Computed values

crystal & space group & case & method & remark & substitution energy [eV] \\
\hline
Ba4O6Pt & #167 & Rh-on-Pt substitution, 1 in 4 & r²SCAN+rVV10 & - & -0.15 \\
ditungsten trinitride & #194 & As-on-N substitution (3-fold site), 1 in 24 & PET-OMAD-S (machine-learned potential) & doubtful: it includes the strain energy of another functional's geometry & -0.24 \\
Ba2Ga3Si & #187 & Cu-on-Si substitution, 1 in 4 & PBEsol & - & 0.81 \\
ordered Si3.5Ge1.5C2 & #1 & B-on-C substitution (site 1 of 4), 1 in 8 & LDA & doubtful: it includes the strain energy of another functional's geometry & -0.48 \\
AuFeZn & #129 & Mo-on-Fe substitution, 1 in 8 & PBEsol & - & 0.17 \\
cooperite (platinum monosulfide) & - & P-on-S substitution, under +1.5% of biaxial strain in the (001) plane, 1 in 16 & MACE-MPA-0 (machine-learned potential) & - & 0.18 \\
CaNb2Ru3 & #123 & Mn-on-Ru substitution (14-fold site), 1 in 12 & MS-B86bl & doubtful: it includes the strain energy of another functional's geometry & 0.40 \\
In2SSe3Zn & #1 & Sb-on-Se substitution (site 2 of 3), 1 in 15 & HSE06 & doubtful: it includes the strain energy of another functional's geometry & 2.00 \\
Y3AlC3 & Pmma & Cd substituting for Al, 1 in 4 & r2SCAN & - & 0.64 \\
BCuS2 & #122 & Sb-on-B substitution, 1 in 8 & r2SCAN & - & 3.35 \\
CoFeMn14 & #123 & Ti-on-Mn substitution (site 1 of 5), 1 in 28 & PBEsol & doubtful & 0.21 \\
CaGe2O5 & #55 & Sn-on-Ca substitution, 1 in 4 & N12 & doubtful: it includes the strain energy of another functional's geometry & 5.07 \\